DFT results

Crystal; Space group; Theory; Result
orthorhombic AlSc2In2N5; Imm2; DFT (r2SCAN); "density 6.108 g/cm³; mean distance to the nearest neighbour 2.191 Å; lattice constant a 3.167 Å; lattice constant b 4.521 Å; lattice constant c 15.82 Å; mean distance from the Al site to its 6 nearest neighbours 2.173 Å"
Zr3Mo; Immm; DFT (r2SCAN); "density 7.279 g/cm³; mean distance to the nearest neighbour 2.821 Å; lattice constant a 3.421 Å; lattice constant b 4.955 Å; lattice constant c 9.948 Å; mean distance from the Zr site to its 14 nearest neighbours 3.235 Å"
TiAlC2; P-6m2; DFT (r2SCAN); "density 3.496 g/cm³; mean distance to the nearest neighbour 2.051 Å; lattice constant a 3.553 Å; lattice constant c 4.296 Å; mean distance from the Ti site to its 4 nearest neighbours 2.075 Å"
Hf4P; Pm-3m; DFT (r2SCAN); "density 10.99 g/cm³; mean distance to the nearest neighbour 2.614 Å; lattice constant a 4.828 Å; mean distance from the P site to its 6 nearest neighbours 2.414 Å"
orthorhombic Ga5PAs2Sb2; Imm2; hybrid DFT (HSE06); "density 5.200 g/cm³; mean distance to the nearest neighbour 2.494 Å; lattice constant a 4.115 Å; lattice constant b 4.116 Å; lattice constant c 29.14 Å; mean distance from the Ga site to its 4 nearest neighbours 2.523 Å"
tetragonal Ag2ZnBr4; I-4; DFT (r2SCAN); "density 4.841 g/cm³; mean distance to the nearest neighbour 2.504 Å; lattice constant a 5.952 Å; lattice constant c 11.63 Å; mean distance from the Br site to its 3 nearest neighbours 2.613 Å"
rhombohedral Sc6TeSe12; R-3; DFT (r2SCAN); "density 4.806 g/cm³; mean distance to the nearest neighbour 2.705 Å; lattice constant a 11.98 Å; lattice constant c 11.22 Å; mean distance from the Se site to its first shell of neighbours 2.742 Å"
tetragonal YRuGe3; I4mm; DFT (r2SCAN); "density 7.152 g/cm³; mean distance to the nearest neighbour 2.523 Å; lattice constant a 4.336 Å; lattice constant c 10.07 Å; mean distance from the Ru site to its 5 nearest neighbours 2.389 Å"